β-Si3N4(0001) with 6.0 Si-H and 6.0 NH per nm², etch step (*N)2(*NH)SiH + HF(g) → (*N)(*NH)SiHF + *NH (HF breaking the Si-N back bond (to *N)), 1.50 nm² cell
functional: r2SCAN+rVV10
zero-point energy correction to the barrier relative to the adsorbed reactant: 0.05 eV
zero-point energy correction to the TS energy with respect to the isolated reactants: 0.12 eV
zero-point energy term in the adsorption energy of the pre-reaction complex: 0.08 eV
zero-point energy difference, product minus isolated reactants: 0.12 eV

SiO2(101) surface (α-cristobalite) bearing 4.9 OH/nm² as single silanols, reaction O-WCl4* + Si2H6 → O-WHCl3* + SiH2(SiH3)Cl (ligand swap with a co-reactant; following O-H* + WCl5 → O-WCl4* + HCl; the grafted W is bonded to one O and one OH of the surface), 1.63 nm² cell
functional: r2SCAN+rVV10
remark: the reference surface relaxed to a lower form
ZPE correction to the activation barrier, relative to the adsorbed state: -0.02 eV
ZPE correction to the transition state energy, referenced to the separated reactants: 0.01 eV
ZPE shift of the initial-state adsorption energy (before reaction): 0.03 eV
change in zero-point energy from the separated reactants to the separated products: -0.01 eV